First-principles data

According to DD-RSH-CAM, nickel on the copper site in Cu3PSe2S2 (Pmn21, orthorhombic) (at (0.25, 0.34, 0.46) on the 4b Wyckoff position) has a trap level E_t − E_v (+/0) of 1.23 eV and a trap depth E_c − E_t (+/0) of 0.53 eV.
At the r2SCAN with HSE06 band edges level, interstitial cadmium in Cd2ZnS3 (Imm2, orthorhombic) (remark: further charges may be stable) shows a trap level E_t − E_v (2+/+) of 2.25 eV, a trap depth E_c − E_t (2+/+) of 0.12 eV, a trap level E_t − E_v (+/0) of 2.34 eV and a trap depth E_c − E_t (+/0) of 0.03 eV.
At the r2SCAN with HSE06 band edges level, an oxygen monovacancy in pyrochlore Ca2Nb2O7 (Wyckoff position 8a (0.12, 0.12, 0.12)) (remark: further charges may be stable; The perfect crystal gains by a distortion that a defect or a carrier set off in another calculation, so it is probably unstable at 0 K, and these numbers are for the undistorted form) shows a trap level E_t − E_v (2+/0) of 2.56 eV and a trap depth E_c − E_t (2+/0) of 0.36 eV.
According to r2SCAN with HSE06 band edges, silver on the germanium site in zinc blende Ge0.5Si0.5 has a trap level E_t − E_v (-/2-) of 1.00 eV and a trap depth E_c − E_t (-/2-) of 0.10 eV.